CdHgMg2Se4 (I-4, #82) | HISS+SOC | average volume per atom 27.3 Å³/atom
InSeO3F (P21/m) | LDA | enthalpy of formation -1.52 eV per atom
Lu2Ga (I4/mmm) | optPBE-vdW (remark: without LO-TO splitting) | highest-frequency Γ mode without LO–TO splitting 142 cm-1
NiTa (P4/nmm, #129) | r2SCAN | calculated density 13.96 g/cm³ | mean nearest-neighbour distance 2.571 angstrom | cell length a 3.141 angstrom | unit-cell edge length c 5.780 angstrom | mean bond length between the Ta site and its 10 nearest neighbours 2.762 angstrom